Computed values

| crystal | space group | case | functional | remark | result |
|---|---|---|---|---|---|
| HfSn2 | P6222 | - | r²SCAN | - | average volume per atom 22.3 Å³/atom |
| intermetallic PrNiHg | #189 | - | r²SCAN | 4f moments left out | net magnetic moment μ 0.00 Bohr magnetons per atom |
| Sc2Ni2Si3 | Cmcm | (010) surface, no spin | r²SCAN | - | E_vac − E_F 4.38 eV |
| (2 1 1) Ta₂SbO₆F surface | #74 | - | r²SCAN | perhaps lowered by a distortion | E_surf 0.45 J/m^2 |
| ordered CuBSe₁.₅S₀.₅ | #5 | - | HSE | - | E_f -0.29 eV per atom |
| barium indium oxide BaInO₃ | #221 | (1 0 0) slab | r²SCAN | - | E_surf 0.95 J/m^2 |
| strontium rhenium oxide SrReO₄ | #60 | double counting: following, bands: r2scan, kelvin: 600 | r2SCAN+DMFT at 600 K, paramagnetic | - | long-lived local magnetic moment (DMFT) 0.77 Bohr magnetons; equal-time local moment from DMFT 1.656 Bohr magnetons |
| Ga3AlSb4 | P-43m | - | the RPA on formation and cohesion (on r2SCAN's orbitals) | - | atomisation energy per atom within the random phase approximation (RPA) 3.05 eV per atom; formation energy in the random phase approximation -0.255 eV per atom |
| LiBSe₂ | #122 | - | HSE | - | theoretical VBM–CBM gap 2.83 eV |
| (1 1 1) C54-TiSi₂ surface | - | - | r²SCAN | - | E_surf 1.62 J/m^2 |
| CuMnGaSe3 | Cm | - | r2SCAN+rVV10 | - | net magnetic moment μ 0.00 Bohr magnetons per atom |
| ordered Hg₀.₅Cd₀.₅Se₀.₅S₀.₅ | #9 | - | r²SCAN | - | E_f -0.50 eV per atom |
| scandium vanadium oxide ScV₂O₄ | #141 | - | r²SCAN | - | E_f -2.95 eV per atom |
| Mn2Ni | Pnma | - | r²SCAN | - | maximum local moment m_max 3.70 Bohr magnetons; saturation magnetisation μ_0M_s 0.00 T; absolute DOS spin polarization at E_F 0.00 %; energy of the lowest non-ferromagnetic order relative to the ferromagnetic state -59 meV per magnetic atom |
| scandium iron boride Sc₃Fe₇B₂ | #166 | (01-18) slab | r²SCAN | - | E_vac − E_F 3.89 eV |
| 1212-type TlSr₂YCu₂O₇ | - | - | r²SCAN | - | maximum local moment m_max 0.49 Bohr magnetons; saturation magnetisation μ_0M_s 0.00 T; energy of the lowest non-ferromagnetic order relative to the ferromagnetic state -60 meV per magnetic atom |
| YTa3O9 | P21/m | - | r²SCAN | - | E_f -3.31 eV per atom |
| calcium palladium phosphide CaPd₃P₂ | #12 | (1 1 -2) slab | r²SCAN | - | E_vac − E_F 4.12 eV |
| Ag₂HgGeTe₄ | #82 | - | r2SCAN+rVV10 | - | net magnetic moment μ 0.00 Bohr magnetons per atom |
| PbB₂Se₄ | #14 | - | G0W0@r2SCAN, before the exciton | - | theoretical G0W0 band gap without excitonic effects 2.28 eV |
| (10-13) Na₃BrCl₂ surface | #164 | - | r²SCAN | - | E_surf 0.26 J/m^2 |
| Sc₆TeO₁₂ | #148 | - | r²SCAN | - | shear modulus G 85 GPa; elastic modulus (E) 220 GPa |
| C15 LaRu₂ | #227 | - | r²SCAN | the magnetic order is undecided | net magnetic moment μ 0.00 Bohr magnetons per atom |
| C6H4P4N2F8 | P-1 | - | r2SCAN+D4 | - | E_f -1.10 eV per atom |